Formula; Space group; Case; Theory; Remark; Result
(110) LaScGa2 surface; #225; film thickness 10.0 Å; r²SCAN; -; density of states within about 0.2 eV of the Fermi level 0.776 states/eV per atom
HfNiCuIn; #164; neutral point defect Hf_Cu, 32-atom simulation cell; GGA-PBEsol; -; density of states within about 0.4 eV of the Fermi level 0.564 states/eV per atom
InGeTe3; #148; nanosheet, 2-layer; HSE06+D3; -; electron affinity 4.22 eV
Ca3ZnN; #221; point defect O_N, 1 of 8 replaced; vdW-DF; doubtful: it includes the strain energy of another functional's geometry; substitution energy -3.50 eV
CdCN2; C2/m; -; GGA-PBEsol; -; "shear modulus (Hill average) 24.26 GPa; Young's modulus (Hill average) 67.24 GPa; Poisson's ratio (Hill average) 0.386; longitudinal speed of sound in a polycrystal 5.202 km/s; transverse speed of sound in a polycrystal 2.241 km/s; elastic Debye temperature 319.8 K"
MgCr6P4; P-6m2; neutral Mg-on-Cr antisite (11-fold site), 33-atom cell; r²SCAN; doubtful: it relaxed to a cell whose proportions differ from the given one's by over 8%; "density of states within about 0.4 eV of the Fermi level 0.587 states/eV per atom; spin polarisation near the Fermi level 11.21 %; net spin moment of the cell 32.36 μB; largest spin moment on one atom 2.146 μB"
(110) CsO surface; #64; film thickness 13.3 Å; HSE12s; -; calculated band gap 2.04 eV
olivine CoPO4; -; point defect Ni_Co, 12.5% Ni doping; HISS; not the ground state; "calculated widest gap near the Fermi level 2.980 eV; calculated gap between filled and empty levels 2.980 eV; net spin moment of the cell 29 μB; largest spin moment on one atom 3.247 μB"